SiSn (space group F-43m), (110) surface, 8.6 Å film, hydrogen-capped
functional: DFT-LDA
calculated smallest direct gap: 1.219 eV

ZrGeTe4 (space group Cmc21), (110) slab, 7.7 Å thick layer
functional: HSE06@PBE
calculated smallest direct gap: 0.999 eV